Computed values

Calculations on a Ga vacancy near the interface of SiO2 on GaN(1-100) (6.3 Å into the GaN from interface 1, at a site bonded to 4 N) with HSE06 hybrid DFT (remark: one site in one model; this method missed its lab check) yield an E$_t$ − E$_v$ (-1/-2), a-SiO$_2$ of 2.74 eV, a trap level (-1/-2) below E$_C$ of a-SiO$_2$ of 4.73 eV, a -2/-3 CTL relative to the GaN VBM of 2.36 eV, a conduction band minimum of GaN minus the (-2/-3) charge transition level of 0.85 eV, an E$_t$ − E$_v$ (-2/-3), a-SiO$_2$ of 3.25 eV and a trap level (-2/-3) below E$_C$ of a-SiO$_2$ of 4.22 eV.
Calculations on an intermediate of the gas-phase ligand exchange Al(C2H5)2(CH3) + Al(CH3)3 → Al(C2H5)(CH3)2 + Al(C2H5)(CH3)2 (singlet, with both the reactant and the product bonds) with PW6B95-D3(BJ)//ωB97X-D3(BJ) (remark: not checked against measurements) yield an enthalpy at 298 K with respect to the infinitely separated reactants of -95.2 kJ mol⁻¹.
Calculations on the transition state for diffusion of Cl into the Al/Ni-terminated NiAl(110) surface (1.4 Cl atoms/nm², between its most stable site on the surface and that 2.15 to 4.3 Å deep) with rev-vdW-DF2 (remark: the saddle leads to a state with a displaced host atom) yield a Cl vibrational frequency (lower of two transverse modes, frozen lattice) of 204 1/cm and a higher of the two Cl vibrational frequencies perpendicular to the path (host atoms fixed) of 278 1/cm.
Calculations on the etch step (*Si)GeCl3 → *SiCl + GeCl2(g) (GeCl2 leaving; once the site has reacted with 2 HCl) on Si0.5Ge0.5(100)-(2×1), with one Cl on each dimer atom (at the Ge that starts bonded to Cl at 2.15, Cl at 2.15, Cl at 2.15 and Si at 2.43 Å, whose 2.15 Å bond breaks, whose 2.43 Å bond breaks, 1.22 nm² cell) with HSE06-D3(BJ)//r2SCAN+rVV10 with a ωB97M-V cluster correction (remark: r2SCAN+rVV10 missed its lab check on barriers; includes the strain of a crowded layer; may include the relief of strain in an etched pit; one random arrangement of the alloy) yield a backward activation energy E$_a$,b (adsorbed products as reference) of 1.32 eV.
Calculations on the band of the Al-O stretch of OH bonded to two Al (mixed with the symmetric Mo-F stretch of F bonded to Mo; 3 modes per cell) at the reacting site after the step O-H* + MoF6 → O-MoF5* + HF on hydroxyl-covered (0001) face of alpha-Al$_2$O$_3$ with 15.3 bridged OH groups/nm² (supercell cross-section 1.4 nm²) with r2SCAN+rVV10 (remark: the product may have lower forms) yield an average interatomic distance in the bonds that stretch of 1.801 Å and a bond-parallel Cartesian force constant k$_∥$ between the two bonded atoms of 12.0 eV/Å².
Calculations on an In atom (bonded to 6 O; 2.80 Å from the defect) at interstitial H (charge -1; as a hydroxyl; nearest metals Ga at 2.3 Å, Ga at 2.4 Å, In at 2.8 Å, In at 3.0 Å and In at 3.1 Å) in In-Ga-O in the amorphous phase (In:Ga at. ratio 3:1) with HSE06 on r2SCAN geometries (remark: such values missed their lab check, which had only other elements; a learned potential made the glass; it may ionize in a larger cell; metals trap two of the electrons, and in HSE06 such forms are almost never as stable as charge +1) yield an indium-115 quadrupolar coupling C_Q of -171 MHz.
With ωB97X-D3(BJ), we obtain for the product complex of the gas-phase protolysis NiCp2 + PH3 → Ni(PH2)Cp + CpH (2S+1 = 3) a Ni–C distance (bond broken in the reaction) of 2.53 Å, a bond order (Mayer) of the Ni–C bond broken on going from reactants to products of 0.36, a H–P distance (bond broken in the reaction) of 4.88 Å, a bond order (Mayer) of the H–P bond broken on going from reactants to products of 0.00, a r(Ni–P) for the bond made in the reaction of 2.26 Å and a Mayer bond order (MBO) of the Ni–P bond created during the reaction of 1.00.
Calculations on an ordered alloy with Pb on 1 of 16 Mo sites in Mo [Im-3m] (Mo$_{15}$Pb cell in Pm-3m, no net charge) with r2SCAN meta-GGA yield an average cell edge a reduced to the host unit cell of 3.179 Å.
Calculations on an O atom (neighbours In at 2.11 Å (which has 5 O), In at 2.25 Å (6 O), In at 2.30 Å (5 O), In at 2.34 Å (6 O); 2.25 Å from the defect) at an O vacancy (charge +2; the missing O was bonded to 4 In; nearest metals In at 2.3 Å, In at 2.7 Å, In at 2.7 Å, In at 2.8 Å and In at 3.4 Å) in amorphous In-Zn oxide (In:Zn = 5:1) (1 eV broadening, energy scale calibrated to ZnO's measured peak) with r2SCAN with a full core hole (remark: such values missed their lab check; a learned potential made the glass) yield an O K-edge onset energy (σ = 0.25 Mb) of 531.52 eV, an O K-edge XAS centroid (528–548 eV) of 537.60 eV, an energy position of peak 1 of 2 in the O K-edge X-ray absorption near-edge structure of 533.0 eV and a hν at the 2nd of 2 O K-edge absorption maxima of 536.9 eV.
Calculations on O interstitial (O_i) near the interface, o-Hf$_{0.5}$Zr$_{0.5}$O$_2$(100) on a-Al$_2$O$_3$ (4.1 Å into the amorphous Al2O3 from interface 1, bonded to 3 Al at charge 0, bonded to 3 Al at charge -2, Fermi level at the VBM of orthorhombic Hf0.5Zr0.5O2, against O2 molecules) with r2SCAN meta-GGA (remark: one site in one model; not checked against measurements) yield a defect formation energy E$_f$ for q = -2 of 3.67 eV.
With r2SCAN meta-GGA, we obtain for a nearest-neighbor N$_\text{P}$–Cd$_\text{In}$ pair in InP (charge -1, C3v symmetry, local vibrational mode: the 2nd highest of 2) an isotopic shift in harmonic frequency on replacing the defect's ¹⁴N with ¹⁵N of -11.7 1/cm.
With r2SCAN meta-GGA, we obtain for interstitial Ru in amorphous CaMgSi$_2$O$_6$ (net charge +2, mean of the cells) (remark: not checked against measurements; a learned potential made the glass; a lower path may be missing) a barrier to diffuse 10 Å from its lowest-energy site of 2.65 eV.
Calculations on dissolved Cr in WC [P-6m2] (Δμ$_i$ ≤ 0 and vacancy E$_f$ ≥ 0 as the only bounds on the rich limits, no limits from other compounds) with r2SCAN meta-GGA (remark: not checked against measurements) yield an equilibrium activation energy for diffusion by the interstitial mechanism, relative to its most stable site (W-rich limit) of 9.77 eV and an equilibrium activation energy for diffusion by the interstitial mechanism, relative to its most stable site (C-rich limit) of 10.23 eV.
With r2SCAN+rVV10//rev-vdW-DF2, we obtain for the surface reaction Si$_3$H$_8$* → SiH$_3$SiH$_2$SiH$_2$* + H* on the silicon-terminated (111) face of C54-phase TiSi$_2$ at an initial N(CH$_3$)$_2$ coverage of 3.7 per nm² (cell cross-section 1.36 nm^2) (remark: the same calculation in rev-vdW-DF2 missed its lab check on clean surfaces' barriers; the surface itself rearranges; the layer rearranges into a higher form than its reference, and a lower one may exist; it binds differently on the clean surface) a ΔE$_{TS}$ relative to the clean surface (gas-phase reference for both) of 1.27 eV.
Calculations on a C atom (in C3H9Si; bonded to 3 H and Si; one of 3 alike) of reacted SiMe3(NHSiMe3) (split into C3H9Si (on Si) and C3H10NSi (on Si)) on bare NiSi(010), in the setting Pnma, whose b is the shortest axis (coverage 0.44 per nm²) with RPBE ΔSCF on r2SCAN+rVV10 geometries (remark: not checked against measurements; the thin slab distorts; the surface is metastable, as it has a lower form; other products may be lower) yield a core-level C 1s binding-energy shift (relative to C bonded to 3 H and Si in gaseous SiMe3(NHSiMe3), after adding the adsorbate-free surface's work function) of -1.02 eV.
Calculations on the transition state of the gas-phase abstraction reaction between Nb(CH$_3$O)$_5$ and NH$_2$ to give Nb(CH$_3$O)$_4$(HCHO) and NH$_3$ (doublet pathway) with ωB97X-D3(BJ) yield a breaking C–H bond length of 1.20 Å, a C-H Mayer bond order (breaking bond) of 0.73, a forming N–H bond length of 1.56 Å and a N–H Mayer bond order (forming bond) of 0.25.
Calculations on the reaction Cu(hfac)(vtms)* → Cu(hfac)* + vtms* on Al/Cu-terminated η2-CuAl(001) (axes b < c < a) (hfac: hexafluoroacetylacetonate, vtms: vinyltrimethylsilane, SiC5H12) with optB88-vdW//rev-vdW-DF2 (remark: the same calculation in rev-vdW-DF2 missed its lab check; it probably has a faster way to split; only an estimate, as no saddle converged) yield an energy barrier for the surface reaction from the adsorbed initial state of 0.60 eV and an E$_{TS}$ relative to the gas-phase reactant of -3.47 eV.
Calculations on the band of the N-C stretch of CH3 bonded to N (mixed with the N-C stretch of CH2 bonded to C and N; C-C stretch of CH3 bonded to C; the higher in wavenumber of 2 such; one mode per cell) at the reacting site after the step N-H* + Hf(NEtMe)4 → N-Hf(NEtMe)3* + HNEtMe on (101) facet of SiO$_2$ (α-cristobalite) terminated by NH$_2$ at an areal density of 4.9 nm⁻² (supercell cross-section 1.6 nm²) with rev-vdW-DF2 (remark: one of several forms of this termination; the product may have lower forms) yield an average interatomic distance in the bonds that stretch of 1.462 Å.
With RPBE//rev-vdW-DF2, we obtain for the dissociation of adsorbed N$_2$H$_4$ into 2 adsorbed NH$_2$ on Rh(111) at a Cp precoverage of 1.3 nm⁻² (cell cross-section 1.57 nm^2) an energy barrier for the surface reaction from the adsorbed initial state of 0.29 eV and a reverse barrier height, E$_b$,rev, from products at infinite separation on the surface of 1.59 eV.
Calculations on the reaction Si-N + H2S → Si-SH + H-N of one molecule with one Si-N bond in amorphous Si$_{40}$O$_{40}$N$_{18}$C$_{10}$H$_{14}$ cell representing SiOCN with 11 at.% H (at one 1.75 Å bond picked for a low product, with the attacked Si bonded to 2 O and 2 N, and the leaving N to 3 Si at angles of 125° and 126° to the bond, at the transition state) with r2SCAN+rVV10 (remark: the glass is a bond-switching model) yield a Bader charge on the attacked Si atom of 3.09 e, a Bader charge of the leaving nitrogen of -2.05 e, a net Bader charge on the reacting molecule's S of -0.57 e and a Bader charge on the transferred H atom of 0.45 e.
Calculations on a gain peak (mostly the O-H stretch of OH bonded to Ga) in the infrared difference spectrum (after less before, reacting groups only, field normal to the surface, 20 cm-1 line width) of the step O-ZrCl3* + H2O → O-ZrCl2(OH)* + HCl (earlier: ZrCl4 binds at O-H and loses Cl as HCl) on amorphous InGaZnO$_4$ slab bearing 6.9 OH per square nanometer of surface (supercell cross-section 1.2 nm²) with r2SCAN+rVV10 (remark: not checked against measurements; one small patch, and a learned potential made the glass; other bonds also changed, which the equation doesn't show; the product may have lower forms) yield an increase in I$_{IR}$ per cell, reported as one line of the same peak amplitude of 10 km/mol.
With r2SCAN meta-GGA, we obtain for Cd diffusion by exchange with a vacancy in OsAl [Pm-3m] (at an Al lattice site with a paired Al vacancy, rich limits bounded by the pure elements or by spontaneously forming vacancies, no competing compounds included) (remark: this method missed its lab check; an upper bound; diffusion in real samples may be far faster) a Q with thermal equilibrium vacancies (Os-rich limit) of 5.57 eV and a Q with thermal equilibrium vacancies (Al-rich limit) of 6.45 eV.
Calculations on a nearest-neighbor N$_\text{C}$–Be$_\text{C}$ pair in diamond (C) (net charge -1 e) with r2SCAN meta-GGA (remark: such values missed their lab check; one k-point can split like atoms by about 0.3 eV) yield a C 1s binding-energy shift from the defect-free crystal in the initial-state approximation (average of 3 atoms 1.9 Å from the defect center) of 0.41 eV, a C 1s binding-energy shift from the defect-free crystal in the initial-state approximation (average of 3 atoms 2.1 Å from the defect center) of -3.48 eV, a C 1s binding-energy shift from the defect-free crystal in the initial-state approximation (average of 5 atoms 2.6 Å from the defect center) of -0.54 eV, a C 1s binding-energy shift from the defect-free crystal in the initial-state approximation (average of 2 atoms 2.7 Å from the defect center) of -1.10 eV, a C 1s binding-energy shift from the defect-free crystal in the initial-state approximation (average of 3 atoms 3.1 Å from the defect center) of -0.41 eV and a C 1s binding-energy shift from the defect-free crystal in the initial-state approximation (average of 3 atoms 3.2 Å from the defect center) of -1.18 eV.
With r2SCAN meta-GGA, we obtain for an H atom (neighbours Ga at 1.65 Å (which has 3 O), Zn at 1.84 Å (3 O); nearest O at 2.59 and 2.71 Å) at an O vacancy holding one H (charge +1; as H on metal; the missing O was bonded to 2 Ga and 1 Zn; nearest metals Zn at 1.9 Å, Ga at 2.0 Å, Ga at 2.5 Å, Ga at 3.1 Å and Ga at 3.2 Å) in Ga-Zn-O in the amorphous phase (Ga:Zn at. ratio 2:1) (remark: such values missed their lab check, which had only other elements; a learned potential made the glass) a ²H quadrupolar coupling constant (C_Q) of 0.062 MHz and an EFG tensor asymmetry of 0.32.